Simulation summary

DFT (LDA) gives a neutral selenium-on-antimony antisite (Se_Sb) (6-fold site) in a sheet of BiSb₂GaSe₆ (simulation box of 20 atoms) (remark: doubtful) a vacuum work function of 5.7 eV.